We ran HSE06 hybrid DFT on a neutral S vacancy (site 6 of 9) in a sheet of W2Mo3S9Se (30-atom cell) and found that its distance between the outermost atomic planes is 3.386 Å, its mean outward NN displacement Δr around the defect is -0.005 Å and its maximum displacement of a host atom from its unrelaxed position is 0.122 Å. We ran r2SCAN meta-GGA on a neutral S-site vacancy (V_S) (next to 1 Hf and 2 Sn) in a sheet of HfSn2S3Se3 (27-atom supercell) and found that its distance between the outermost atomic planes is 3.325 Å, its mean outward NN displacement Δr around the defect is 0.325 Å and its maximum displacement of a host atom from its unrelaxed position is 0.440 Å. When a neutral Se-site vacancy (V_Se) (next to 2 Cu) in a sheet of Cu2Sb2Se5 (36-atom supercell) is calculated with r2SCAN meta-GGA, the distance between the outermost atomic planes is 5.941 Å, the mean outward NN displacement Δr around the defect is 0.359 Å and the maximum displacement of a host atom from its unrelaxed position is 0.384 Å. When a neutral Pt-site vacancy (V_Pt) in a sheet of Pt3NiO8 (36-atom supercell) is calculated with GGA-PBEsol, the distance between the outermost atomic planes is 2.122 Å, the mean outward NN displacement Δr around the defect is 0.213 Å and the maximum displacement of a host atom from its unrelaxed position is 0.240 Å. We ran r2SCAN meta-GGA on an As atom occupying an O lattice site (As_O) in a sheet of GeO (doped with 12.5% arsenic) and found that its distance between the outermost atomic planes is 2.903 Å, its mean dopant–neighbour distance over the 3 closest atoms is 2.539 Å and its ΔA_atom/A_atom is -0.142 %. When an ultrathin sheet of VTe2H (R3m, no. 160) (2-layer-thick film) is calculated with HSE06+D3, the distance between the outermost atomic planes is 10.94 Å and the average interlayer spacing is 7.267 Å. When a neutral O-site vacancy (V_O) in a sheet of Y2OBr2 (20-atom supercell) is calculated with r2SCAN meta-GGA, the distance between the outermost atomic planes is 6.771 Å, the mean outward NN displacement Δr around the defect is 0.077 Å and the maximum displacement of a host atom from its unrelaxed position is 0.129 Å. When a neutral O-site vacancy (V_O) (site 5 of 6) in a sheet of HBiSe2O6 (30-atom supercell) is calculated with HSE06 hybrid DFT, the distance between the outermost atomic planes is 5.103 Å, the mean outward NN displacement Δr around the defect is -0.464 Å and the maximum displacement of a host atom from its unrelaxed position is 0.539 Å. When a Bi atom occupying a Te lattice site (Bi_Te) (next to 2 Hf and 1 Zr) in a sheet of ordered Hf0.5Zr0.5STe (doped with 12.5% bismuth) is calculated with r2SCAN meta-GGA, the distance between the outermost atomic planes is 3.881 Å, the mean dopant–neighbour distance over the 3 closest atoms is 3.062 Å and the ΔA_atom/A_atom is -1.412 %. When a neutral Se-on-Sn antisite (Se_Sn) in a sheet of PdSnSe4 (36-atom supercell) is calculated with r2SCAN meta-GGA, the distance between the outermost atomic planes is 3.006 Å, the mean outward NN displacement Δr around the defect is -0.034 Å and the maximum displacement of a host atom from its unrelaxed position is 0.048 Å. We ran r2SCAN meta-GGA on a neutral Ga vacancy (next to 1 Ga, 2 S and 1 Te) in a sheet of Ga2TeS (32-atom cell) and found that its distance between the outermost atomic planes is 5.301 Å, its mean outward NN displacement Δr around the defect is -0.261 Å and its maximum displacement of a host atom from its unrelaxed position is 1.285 Å. We ran r2SCAN meta-GGA on a neutral Se-site vacancy (V_Se) (site 3 of 4) in a sheet of Nb3WSe8 (36-atom supercell) and found that its distance between the outermost atomic planes is 3.454 Å, its mean outward NN displacement Δr around the defect is 0.236 Å and its maximum displacement of a host atom from its unrelaxed position is 0.595 Å.